1. wurtzite MgS (P63mc): MACE-MPA-0 (machine-learned potential) elastic constant C44 20.45 GPa, Poisson's ratio (Hill average) 0.342, longitudinal speed of sound in a polycrystal 6.310 km/s, transverse speed of sound in a polycrystal 3.089 km/s, elastic Debye temperature 362.2 K
2. Na4PtPdF12 (R-3m): SCAN (remark: doubtful) hole mass (harmonic mean over directions) 7.180 m_e
3. Hf3SnO8 (Cmmm): DFT (PBEsol) mean electron effective mass 0.66 electron masses
4. trigonal PbSi₅C₃Ge₃ (P3m1, #156), uniaxial strain ε = +0.75% along [1-100]: DFT (PBEsol) density of states within about 0.4 eV of the Fermi level 0.115 states/eV per atom, energy relative to the unstrained cell 0.415 meV/atom, uniaxial stress, positive in tension 1.081 GPa
5. cubic Rb₃Bi: DFT-LDA calculated band gap 0.15 eV
6. AuBe5-type HfNi₅: r2SCAN+rVV10 volume 11.9 Å³ per atom
7. hexagonal Al₂SeS (P-6m2, #187): PBE+D3 elastic constant C33 39.43 GPa, elastic constant C44 8.17 GPa, Poisson's ratio (Hill average) 0.259
8. monoclinic In₃AlB₂N₆ (Cm, #8), under an applied pressure of 5 GPa: PBE0@PBE calculated band gap 2.47 eV
9. sulvanite Cu₃NbS₄ (P-43m, #215): r2SCAN meta-GGA calculated band gap 1.84 eV
10. monoclinic NiCoB₂ (P2₁/m, #11): DFT (PBEsol) density of states within about 0.2 eV of the Fermi level 0.462 states/eV per atom
11. orthorhombic PtPb₃S₄ (Cmmm, #65): DFT (PBEsol) density 8.253 g/cm³, mean distance to the nearest neighbour 2.636 Å, lattice constant a 8.232 Å, lattice constant b 12.37 Å, lattice constant c 3.735 Å, mean distance from the Pt site to its 6 nearest neighbours 2.721 Å
12. ScInN2 (P4/mmm): RPBE shear modulus (Hill average) 107.6 GPa, Young's modulus (Hill average) 266.3 GPa, elastic constant C11 342.3 GPa, elastic constant C12 58.08 GPa, elastic constant C13 115.5 GPa
13. tetragonal CoSn₂ (I4/mcm, #140): DFT (PBE) lowest optical phonon at the zone centre (negative if imaginary) 91.91 cm⁻¹
14. orthorhombic Pb₂SbVO₆ (Amm2, #38): DFT (PBEsol) formation energy -1.60 eV per atom
15. tetragonal GeSi₃ (P-4m2, #115): DFT (PBEsol) shear modulus (Hill average) 58.22 GPa, Young's modulus (Hill average) 141.7 GPa, elastic constant C11 168.7 GPa, elastic constant C12 28.05 GPa, elastic constant C13 53.94 GPa
16. Nb₂SeTe₃, two-dimensional crystal, uniaxial strain εxx = +0.8%, x ∥ shortest lattice vector: r2SCAN meta-GGA density of states within about 0.2 eV of the Fermi level 0.686 states/eV per atom, energy relative to the unstrained cell 0.402 meV/atom, uniaxial stress, positive in tension 0.589 N/m
17. tetragonal GeSi₄C₅ (I-4m2, #119): r2SCAN+D3(BJ) volume 10.5 Å³ per atom
18. orthorhombic KBiHf₂O₆ (Pmm2, #25), under an applied pressure of 7.5 GPa: MACE-MPA-0 (machine-learned potential) volume 13.8 Å³ per atom
19. hexagonal Sc₂LuAlO₆ (P-6m2, #187), under an applied pressure of 16 GPa: r2SCAN meta-GGA calculated band gap 3.86 eV
20. hexagonal Mn₃Fe₃Pb₂ (P-6m2, #187): PET-OMat-S (machine-learned potential) bulk modulus 59 GPa
21. kappa-Fe₃AlC (Pm-3m, #221): DFT (PBEsol) (remark: without LO-TO splitting) highest zone-center phonon frequency 714 cm⁻¹
22. AlSb (Cmcm), +3% uniaxial strain along [010]: DFT (PBEsol) longest distance from Sb to its first shell of neighbours 2.842 Å, mean transverse strain -0.573 %
23. monoclinic Ni₃Sn₂Bi₂ (C2/m, #12), under biaxial strain of +4.5% in the (001) plane, other dimensions fixed: WC density of states within about 0.2 eV of the Fermi level 0.586 states/eV per atom, energy relative to the unstrained cell 45.38 meV/atom, mean in-plane stress, positive in tension 7.233 GPa
24. CdTe (P6422): HSE06@PBE calculated band gap 0.84 eV [measured: CdTe (F-43m): band gap = 1.45 eV (298 K)]
25. trigonal CdZn₂S₂Se (P3m1, #156): mBJ mean electron effective mass 0.24 electron masses
26. cubic Mg₃As₂ (Pn-3m, #224), (001) in-plane biaxial strain of +2.4%: DFT-LDA calculated smallest direct gap 0.534 eV [measured: unstrained Mg3As2 (cubic, Ia-3): band gap = 2.6 eV]
27. CuAlTi2O6 (R3), -2% uniaxial strain along [1-100]: DFT (PBE) energy relative to the unstrained cell 2.858 meV/atom, uniaxial stress, positive in tension -4.560 GPa
28. orthorhombic Co₂Cu₂Al (Imm2, #44), uniaxial strain ε = -1.5% along [100]: EAM (force field) (remark: doubtful: it relaxed to a cell whose proportions differ from the given one's by over 8%) energy relative to the unstrained cell 0.935 meV/atom, uniaxial stress, positive in tension -1.685 GPa
29. α-CaAlF₅, shear strain of +3% between the [001] and [010] directions: PBE+D3(BJ) calculated band gap 7.11 eV
30. hexagonal Ti₃Co₃Ge₂Si (P-62m, #189): MACE-MPA-0 (machine-learned potential) (remark: without LO-TO splitting) highest zone-center phonon frequency 402 cm⁻¹
31. tetragonal MgZnTe₂ (P-4m2, #115), under biaxial strain of +2.4% in the (110) plane, other dimensions fixed: PBE+D3(BJ) mean electron effective mass 0.12 electron masses
32. Dy3Co4Sn4 (Immm): DFT (PBE) lattice constant a 4.495 Å, lattice constant b 6.925 Å, lattice constant c 14.19 Å